{"formula": "rutile MnF2", "xc": "PBE0", "net moment [μB per atom]": 0.0}
{"formula": "VFeN2", "sg": "P-4m2", "case": "uniaxially strained by -2% along [100]", "xc": "r²SCAN", "net moment [μB per atom]": 0.8}
{"formula": "HgCo5O8", "sg": "F-43m", "xc": "PBE+U", "net moment [μB per atom]": 0.2}
{"formula": "Hf2TiVO8", "sg": "P2/m", "case": "+1.5% shear strain between [001] and [010]", "xc": "PBE", "net moment [μB per atom]": 0.1}
{"formula": "CoFe", "sg": "Cmm2", "xc": "PBEsol", "net moment [μB per atom]": 2.1, "lab value": "CoFe (Pm-3m): saturation moment per atom = 2.5 μB (0 K)"}
{"formula": "Li3CuF6", "sg": "Pna2_1", "xc": "PBE", "net moment [μB per atom]": 0.2}
{"formula": "CrSeTe", "sg": "P3m1", "case": "+2.25% shear strain between [0001] and [11-20]", "xc": "PBEsol", "net moment [μB per atom]": 0.8}
{"formula": "Pt7FeNi8", "sg": "Fmmm", "case": "same cell size and shape as Mn7FeNi8", "xc": "LDA", "net moment [μB per atom]": 0.4}
{"formula": "TaW2ReSe8", "sg": "Pmm2", "xc": "LDA", "net moment [μB per atom]": 0.0}
{"formula": "Mn3O4F2", "sg": "Pnnm", "xc": "r²SCAN", "net moment [μB per atom]": 1.2}
{"formula": "Ni2PdSn", "sg": "Fm-3m", "case": "same cell size and shape as Ni2CuSn", "xc": "r²SCAN", "net moment [μB per atom]": 0.0}
{"formula": "MnPSe3", "sg": "C2/m", "case": "same cell size and shape as MnPS3", "xc": "rev-vdW-DF2", "net moment [μB per atom]": 0.0}
{"formula": "LaFeO3", "sg": "Pm-3m", "xc": "PBE", "net moment [μB per atom]": 0.6, "lab value": "LaFeO3 (orthorhombic perovskite, Pnma): saturation moment per atom = 0.0088 μB (single crystal, in a saturating field, weak ferromagnetic moment of canted antiferromagnet)"}
{"formula": "Fe13Co3", "sg": "P4/mmm", "xc": "r²SCAN", "net moment [μB per atom]": 2.5}
{"formula": "Fe9NiSn2", "sg": "Cmmm", "xc": "PBEsol", "net moment [μB per atom]": 1.8}
{"formula": "NaLiMn2O4", "sg": "Imma", "xc": "r²SCAN", "net moment [μB per atom]": 1.0}
{"formula": "IrCoNiAl3", "sg": "P4mm", "case": "on the lattice of IrPtNiAl3", "xc": "LDA (VWN)", "net moment [μB per atom]": 0.0}
{"formula": "ZrMn6Al3As3", "sg": "P-6m2", "case": "+4.5% (0001) biaxial strain, out-of-plane dimension fixed", "xc": "PBE", "net moment [μB per atom]": 1.0}
{"formula": "La2AlNiO6", "sg": "P4/mmm", "case": "biaxial ε∥ = -0.5%, (001) plane", "xc": "r²SCAN", "net moment [μB per atom]": 0.0}
{"formula": "VSnS4", "sg": "P2/m", "case": "uniaxially strained by +1.6% along [001]", "xc": "LDA", "net moment [μB per atom]": 0.1}
{"formula": "AlCo", "sg": "Pm-3m", "case": "same cell size and shape as TiCo", "xc": "optB86b-vdW", "net moment [μB per atom]": 0.0}
{"formula": "Mn2SSe", "sg": "P4mm", "xc": "PBE+rVV10L", "net moment [μB per atom]": 0.0}
{"formula": "Ca3VO4", "sg": "Pm-3m", "xc": "HSEsol", "net moment [μB per atom]": 0.0}
{"formula": "TaCrC2", "sg": "P4/mmm", "case": "under an applied pressure of 5 GPa", "xc": "PBEsol", "net moment [μB per atom]": 0.5}
{"formula": "Mg2Mn3AlS8", "sg": "R-3m", "xc": "vdW-DF-cx", "net moment [μB per atom]": 0.5}
{"formula": "Pt2MnGa", "sg": "Fm-3m", "xc": "PBEsol", "net moment [μB per atom]": 1.0}
{"formula": "CrPdOSe", "sg": "Pm", "case": "uniaxially strained by -0.8% along [001]", "xc": "LDA", "net moment [μB per atom]": 0.0}
{"formula": "beta-MnO2", "xc": "LDA+U", "net moment [μB per atom]": 0.0}
{"formula": "fcc Fe", "xc": "PBE", "net moment [μB per atom]": 1.1, "lab value": "Fe (fcc, Fm-3m): saturation moment per atom = 2.5 μB (film, metastable fcc, epitaxial, high-spin, lattice constant 3.65 A)"}
{"formula": "CaZrFe4", "sg": "F-43m", "xc": "rev-vdW-DF2", "net moment [μB per atom]": 0.9}
{"formula": "Mn2NiAuSb2", "sg": "R3m", "case": "under an applied pressure of 6 GPa", "xc": "LDA", "net moment [μB per atom]": 1.4}
{"formula": "SbVSe4", "sg": "P-6m2", "case": "same cell size and shape as SbVS4", "xc": "PBE+D3(BJ)", "net moment [μB per atom]": 0.1}